bare monoclinic HfO2(001), surface Hf atom (bonded to 6 O; 0.8 Å below the adsorbate-free surface's top heavy atom) beside intact adsorbed B2H6, coverage 0.95 per nm²
functional: PBEsol ΔSCF on r2SCAN+rVV10 geometries
remark: its lab check passed, but had no case like this; the surface is metastable, as it has a lower form; at best metastable, as a reacted form is lower; a bond of the surface opens; less sure for a transition metal in a compound
Hf 4f7/2 relative binding energy (substrate line set to zero): -0.14 eV

thermally activated (plasma-free) ALD of TiN on TiN(100) exposing both N and Ti, half-cycles in the order Ti(C$_6$H$_6$)$_2$, NH$_3$, doses: 10 Pa for 2 s then 100 Pa for 10 s, with 5 s purges
functional: a mean-field microkinetic model on RPBE//rev-vdW-DF2 (worse than guessing on published processes)
remark: this model missed its lab check; the model lacks some of a nitride's states, so a lack of growth may be false; growth from the precursor alone may be false; the model has no sink for the precursor's carbon, so any that stays limits growth; no growth of TiN; that may be false, as this functional puts deposition too far uphill
net N atom uptake per ALD cycle at 100 °C: 0.00 atoms/nm²
net Ti atom uptake per ALD cycle at 100 °C: 0.00 atoms/nm²
net N atom uptake per ALD cycle at 200 °C: 0.00 atoms/nm²
net Ti atom uptake per ALD cycle at 200 °C: 0.00 atoms/nm²
net N atom uptake per ALD cycle at 300 °C: 0.00 atoms/nm²
net Ti atom uptake per ALD cycle at 300 °C: 0.00 atoms/nm²

carbon on the silicon site near the interface of SiO$_2$ with the polar faces of 4H-SiC (model 3), a-SiO$_2$/4H-SiC(0001) Si-face, interface 1, 5.1 Å into the a-SiO$_2$, site bonded to 4 O
functional: TASK
remark: one site in one model; includes a wider rearrangement of the stack; its depth differs with its charge; the same calculation in HSE06 missed its lab check
defect level (-1/-2) above E$_V$ of 4H-SiC: 2.87 eV

anatase (TiO$_2$), Ti-site Ni, charge +1, spin 1/2, about Cs symmetry, nucleus: Ni with 6 O at 1.84 to 1.88 Å, part of the defect, 1.84 Å from the atom with the most spin
functional: HSE06
remark: a lower, rearranged state exists
atomic spin population (Voronoi partitioning): -0.022 electrons
s contribution to the site's PAW-sphere spin magnetisation: -0.003 electrons
site-projected net spin of p character (PAW sphere): -0.005 electrons
d-orbital spin population in the atom's PAW sphere: -0.018 electrons

layered hexagonal (held flat) Al$_{0.75}$Sc$_{0.25}$N with compensating vacancies on 2.08% of the cation sites and on 2.08% of the N sites, σ = 0, single SQS configuration, Al$_{35}$Sc$_{12}$N$_{47}$
functional: r2SCAN+rVV10
effective coordination number around Al: 4.4
mean bond length at Al sites: 1.952 Å
effective coordination number around Sc: 4.7
mean bond length at Sc sites: 2.108 Å
effective coordination number around N: 4.4
mean bond length at N sites: 1.982 Å

Q³ α-cristobalite SiO$_2$(101) surface (4.9 SiOH nm⁻²), band of the antisymmetric C-H stretch of CH3 bonded to O (6 modes per cell) at the reacting site after the step O-H* + Si(nPr)(OMe)3 → O-Si(OMe)3* + C3H8, 1.6 nm² surface cell
functional: r2SCAN+rVV10
remark: such values missed their lab check in r2SCAN+rVV10; the product may have lower forms
harmonic wave number of the lowest-energy mode in the band: 3078 cm⁻¹
max. harmonic freq. in the band: 3149 cm⁻¹

one excess Sn atom in hydrogenated a-Si with 10% H, defect charge 0, energetically preferred site of each cell, arithmetic mean over cells
functional: r2SCAN
remark: not checked against measurements; a learned potential made the glass; the glass settled further in some cells
dissolution energy relative to bulk Sn: 0.25 eV
solution energy referenced to the isolated Sn atom: -2.88 eV

the gas-phase dissociative electron attachment e⁻ + Cr(CO)4(OH2) → Cr(CO)4⁻ + H2O
functional: B2GP-PLYP-D3(BJ)//ωB97X-D3(BJ)
remark: not checked against measurements; spin-contaminated
thermochemical onset at 0 K: -0.51 eV

elementary step Ir(hfac)(CO)$_2$* → Ir(hfac)(CO)* + CO* on O-precovered Ir(211) (7.7 O/nm²), 1.82 nm² cell, hfac: hexafluoroacetylacetonate
functional: rev-vdW-DF2
remark: this method missed its lab check on clean surfaces' barriers; the barrier may be far too high, as the path may not begin at the reactant's lowest pose; it binds differently on the clean surface
coverage-induced shift of the transition-state energy from its clean-surface value, both relative to the gas phase: 3.51 eV

stepped Ag(100) surface with a single Ru adatom at a close-packed step
functional: transition-state theory on PBEsol with r2SCAN+rVV10's prefactor
remark: the same calculation in r2SCAN+rVV10 missed its lab check on barriers; the adatom is metastable, as it's lower once it enters or rearranges the surface
edge-diffusion jump rate per path along the base of the step at 25 °C: 1500 s⁻¹
edge-diffusion jump rate per path along the base of the step at 100 °C: 110000 s⁻¹
edge-diffusion jump rate per path along the base of the step at 250 °C: 1.6e+07 s⁻¹
edge-diffusion jump rate per path along the base of the step at 400 °C: 2.5e+08 s⁻¹

aqueous cleavage of the Si-Ge bond of Si(OH)-Ge at a corner of a ten-atom cage cut from silicon and capped with H, as on a (111) face, with Si elsewhere (a cluster model of SiGe) by HF, 3 additional explicit H₂O, etchant at 1 mol L⁻¹, associative reaction path
functional: PBE0-D3(BJ)/SMD//B3LYP-D4
remark: this method missed its lab check; no saddle was found, so a constrained structure stands in for it
Gibbs energy of the Si–Ge cleavage transition state (TS2) at 25 °C measured from the reactants at infinite separation: 70.4 kJ/mol

outward migration of fluorine at the Si/Ti-terminated (0001) surface of Ti$_5$Si$_3$, areal density 2.1 F atoms/nm², from the strongest binding site no more than 2.15 Å below the surface to the strongest one on it
functional: rev-vdW-DF2 + harmonic transition-state theory
remark: not checked against measurements; not fully relaxed
log10 of the rate coefficient in 1/s at 200 °C: 6.8
log10 of the rate coefficient in 1/s at 300 °C: 7.8
log10 of the rate coefficient in 1/s at 400 °C: 8.5